{"formula": "Si: the Si(001) surface with 1 Ge and 3 O added, and 1 Si removed, structure 2daaf0", "xc": "PBEsol", "energy change from the start [eV]": -0.86}
{"formula": "HfO2: the (−111) surface of monoclinic HfO2 with 4 H added and 1 O removed, structure 9a81ba", "xc": "PBEsol", "energy change from the start [eV]": -2.18}